compound & symmetry & system & theory & remark & surface energy per unit area [J/m2] \\
\hline
Hf$_2$MoPd(110) surface & P4/mmm, no. 123 & t$_{film}$ = 4.7 Å & MS1 & doubtful: it includes the strain energy of another functional's geometry & 2.1 \\
Rb4Hg2O & C2/m & (110) surface, 8.2 Å film & HISS & doubtful: it includes the strain energy of another functional's geometry & 0.1 \\
α-Sr2VO4 & I4/mmm & (001) surface, 18.9 Å film & r2SCAN & - & 0.7 \\
CaCuSn(100) surface & P4/nmm, no. 129 & t$_{film}$ = 11.1 Å & r2SCAN & - & 0.9 \\
BiPSc$_2$(11$\bar{2}$0) surface & R$\bar{3}$m, no. 166 & t$_{film}$ = 3.8 Å & r2SCAN+SOC & - & 0.9 \\
AsCuO$_4$Pb(001) surface & P$\bar{1}$, no. 2 & t$_{film}$ = 15.0 Å & r2SCAN & - & 0.8 \\
K2GeF6 & Fm-3m & (110) surface, 11.6 Å film & HSE06 & - & 0.2 \\
Ca$_2$MgO$_6$W(010) surface & P2$_1$/c, no. 14 & t$_{film}$ = 5.6 Å & PBEsol & - & 1.2 \\
Br$_6$CaCsSb(11$\bar{2}$0) surface & P312, no. 149 & t$_{film}$ = 7.3 Å & optB88-vdW & doubtful: it includes the strain energy of another functional's geometry & 0.2 \\
BaBiCuSe$_3$(010) surface & P2$_1$/m, no. 11 & t$_{film}$ = 6.2 Å & HSE06 & - & 0.5 \\
Ba5Ga & P4/mmm & (110) surface, 8.8 Å film & r2SCAN+SOC & doubtful: it includes the strain energy of another functional's geometry & 0.3 \\
KLaS$_2$(11$\bar{2}$0) surface & R$\bar{3}$m, no. 166 & t$_{film}$ = 12.7 Å & HSE06 & - & 0.7 \\